Computed values

| Crystal | Space group | System | Theory | Remark | Surface energy γ [J m⁻²] |
|---|---|---|---|---|---|
| RaSr2F6 | I4/mmm | (100)-oriented surface, film thickness 8.4 Å | hybrid DFT (HSE06) | - | 0.45 |
| Zr2Pd2AlSb | I-42d | (110) surface, 11.0 Å film | hybrid DFT (HSE06) | doubtful: it includes the strain energy of another functional's geometry | 1.84 |
| ScAgGe | P-6m2 | (11-20)-oriented surface, film thickness 10.8 Å | HISS | doubtful: it includes the strain energy of another functional's geometry | 1.37 |
| ZnHfN2 | I-42d | (110) surface, 9.9 Å film | hybrid DFT (HSE06) | - | 1.74 |
| Ti3Pd4In2 | P-3m1 | (10-10)-oriented surface, film thickness 11.5 Å | hybrid DFT (HSE06) | doubtful: it includes the strain energy of another functional's geometry | 1.56 |
| Sc3Te2S2 | C2/m | (110)-oriented surface, film thickness 10.7 Å | hybrid DFT (HSE06) | doubtful: it includes the strain energy of another functional's geometry | 0.61 |
| Sn2Te5 | C2/m | (100)-oriented surface, film thickness 11.7 Å | DFT (LDA) | doubtful: it includes the strain energy of another functional's geometry | 0.18 |
| zinc-blende ZnPo | - | (110)-oriented surface, film thickness 6.7 Å | r2SCAN+D3(BJ)-ATM+SOC | doubtful: it includes the strain energy of another functional's geometry | 0.34 |
| Pd3Te2 | Cmcm | (110)-oriented surface, film thickness 11.1 Å | PET-OMAD-S (machine-learned potential) | - | 0.79 |
| YScCSe | R3m | (11-20) surface, 7.1 Å film | DFT (LDA) | doubtful: it includes the strain energy of another functional's geometry | 1.52 |
| Y3Zn2Ga | P4/mmm | (110) surface, 7.5 Å film | DFT-PBEsol | - | 1.16 |
| Ba3In4Ge2 | C2/m | (010)-oriented surface, film thickness 9.5 Å | PET-OMat-S (machine-learned potential) | - | 0.53 |
| Ba2LuWO6 | Fm-3m | (110)-oriented surface, film thickness 8.8 Å | DFT-PBEsol | - | 1.28 |
| Al3B2P4As | Cm | (010)-oriented surface, film thickness 3.6 Å | PET-MAD-S 1.6 (machine-learned potential) | - | 0.70 |
| Cu2CdSiS3Se | Cm | (010)-oriented surface, film thickness 11.6 Å | DFT (r2SCAN) | - | 0.60 |
| Zr2N2Te | P6_3/mmc | (11-20)-oriented surface, film thickness 3.7 Å | hybrid DFT (HSE06) | doubtful: it includes the strain energy of another functional's geometry | 0.98 |
| Zr5Ti4Ir4 | I4/m | (101)-oriented surface, film thickness 7.9 Å | PET-OMat-S (machine-learned potential) | - | 1.61 |
| Ti3InN | C2/m | (010)-oriented surface, film thickness 6.2 Å | MACE-MPA-0 (machine-learned potential) | - | 1.53 |
| FeCoNi3 | Cmcm | (010)-oriented surface, film thickness 17.3 Å | DFT (r2SCAN) | - | 2.55 |
| CaPtGa2 | Cmcm | (001)-oriented surface, film thickness 10.4 Å | DFT-PBEsol | - | 1.21 |
| CrTi2ZrN4 | R3m | (11-20)-oriented surface, film thickness 4.6 Å | BLYP | doubtful: it includes the strain energy of another functional's geometry | 2.27 |
| TiRh3 | Pm-3m | (111)-oriented surface, film thickness 11.0 Å | r2SCAN+SOC | - | 2.33 |
| Sc3P | Pnma | (010)-oriented surface, film thickness 12.4 Å | DFT (LDA) | doubtful: it includes the strain energy of another functional's geometry | 1.66 |
| Nb5IrRh4 | P4/mmm | (110)-oriented surface, film thickness 8.0 Å | DFT (r2SCAN) | - | 2.68 |
| Pb4SnS5 | I4/m | (110)-oriented surface, film thickness 19.7 Å | PET-OMat-S (machine-learned potential) | - | 0.22 |
| MoFePtNi | I-4m2 | (100)-oriented surface, film thickness 3.6 Å | EAM (force field) | - | 2.32 |
| CrRh2 | P6_3/mmc | (10-10)-oriented surface, film thickness 4.6 Å | DFT (r2SCAN) | doubtful | 2.25 |
| Cu2SiTe3 | Cc | (010) surface, 18.7 Å film | WC | doubtful: it includes the strain energy of another functional's geometry | 0.42 |
| tetragonal BaO2 | I4/mmm | (100)-oriented surface, film thickness 3.8 Å | DFT (r2SCAN) | - | 0.79 |
| Cs3AuO | P63/mmc | (10-10) surface, 20.1 Å film | DFT-PBEsol | - | 0.08 |
| CoAsS | Pca21 | (010) surface, 11.0 Å film | PBEsol+U | - | 1.53 |
| Ni4Zn | I4/m | (110)-oriented surface, film thickness 3.9 Å | DFT (r2SCAN) | - | 2.61 |